DFT results

- La2FeCo3 (space group Cmcm, No. 63): r2SCAN meta-GGA stiffness coefficient c11 103 GPa, stiffness coefficient c12 35.4 GPa, stiffness coefficient c13 59.1 GPa, stiffness coefficient c22 121 GPa, stiffness coefficient c23 33.7 GPa, stiffness coefficient c33 143 GPa